Calculations on Ba<sub>2</sub>TaAs<sub>3</sub> (Cmcm) with DFT (PBEsol) (remark: without LO-TO splitting) yield a top optical phonon of 250 cm⁻¹.
Calculations on WTiSiC<sub>3</sub> (P3m1) with DFT (PBEsol) (remark: without LO-TO splitting) yield a top optical phonon of 782 cm⁻¹.
Calculations on Sr2MgZnBi4 (I-4m2) with SevenNet-0 (machine-learned potential) (remark: without LO-TO splitting) yield a top optical phonon of 203 cm⁻¹.
Calculations on Sr2SiO4 (Fddd) with rigid-ion Morse (force field) (remark: without LO-TO splitting) yield a top optical phonon of 885 cm⁻¹.
Calculations on Zr2Co2Sn (Cmmm) with DFT (PBEsol) (remark: without LO-TO splitting) yield a top optical phonon of 232 cm⁻¹.
Calculations on Co<sub>4</sub>Pt<sub>2</sub>Cu (R-3m) with DFT (PBEsol) (remark: without LO-TO splitting) yield a top optical phonon of 296 cm⁻¹.
Calculations on yttrium(III) selenide (C2/c) with SevenNet-0+D3(BJ) (machine-learned potential) (remark: without LO-TO splitting) yield a top optical phonon of 206 cm⁻¹.
Calculations on Pt2AuAg8 (C2/m) with EAM (force field) (remark: without LO-TO splitting) yield a top optical phonon of 178 cm⁻¹.
With DFT (PBEsol), we obtain for MoNiB<sub>2</sub> (Pnma) (remark: without LO-TO splitting) a top optical phonon of 895 cm⁻¹.
With DFT (PBEsol), we obtain for ScNiCu (Cmcm) (remark: without LO-TO splitting) a top optical phonon of 264 cm⁻¹.
With EAM (force field), we obtain for Ti<sub>3</sub>Cu<sub>4</sub>Al<sub>2</sub> (P-3m1) (remark: without LO-TO splitting) a top optical phonon of 273 cm⁻¹.
With DFT (PBEsol), we obtain for RhPdZnGa (P4mm) (remark: without LO-TO splitting) a top optical phonon of 221 cm⁻¹.
Calculations on MgHgZnS<sub>3</sub> (Imm2) with PET-OMat-S+D3(BJ) (machine-learned potential) (remark: without LO-TO splitting) yield a top optical phonon of 365 cm⁻¹.
Calculations on ZrPd<sub>2</sub>Cu (Pmmn) with EAM (force field) (remark: without LO-TO splitting) yield a top optical phonon of 220 cm⁻¹.
Calculations on CdHg<sub>2</sub>ZnS<sub>4</sub> (P3m1) with Stillinger-Weber (force field) (remark: without LO-TO splitting) yield a top optical phonon of 441 cm⁻¹.
With DFT (PBEsol), we obtain for WNi<sub>2</sub>Cu (P4/mmm) (remark: without LO-TO splitting) a top optical phonon of 272 cm⁻¹.
With SevenNet-0 (machine-learned potential), we obtain for VCo<sub>2</sub>NiSi<sub>5</sub> (P3m1) (remark: without LO-TO splitting) a top optical phonon of 368 cm⁻¹.
With CHGNet 0.3.0 (machine-learned potential), we obtain for HfVO4 (P21/c) (remark: without LO-TO splitting) a top optical phonon of 722 cm⁻¹.
Calculations on HgAsP (R3m) with DFT (r2SCAN) (remark: without LO-TO splitting) yield a top optical phonon of 427 cm⁻¹.
Calculations on MgMoF6 (C2/m) with CHGNet 0.3.0+D3(BJ) (machine-learned potential) (remark: without LO-TO splitting) yield a top optical phonon of 507 cm⁻¹.
With PET-OMat-S (machine-learned potential), we obtain for Rb<sub>5</sub>AgAs<sub>2</sub> (R-3m) (remark: without LO-TO splitting) a top optical phonon of 184 cm⁻¹.
Calculations on BaCu2Ga5 (Immm) with DFT (PBEsol) (remark: without LO-TO splitting) yield a top optical phonon of 267 cm⁻¹.
With DFT (PBEsol), we obtain for MoRh2Cu (I4/mmm) (remark: without LO-TO splitting) a top optical phonon of 223 cm⁻¹.
Calculations on SrAg<sub>2</sub>Te<sub>2</sub> (P-3m1) with PET-OMat-S (machine-learned potential) (remark: without LO-TO splitting) yield a top optical phonon of 124 cm⁻¹.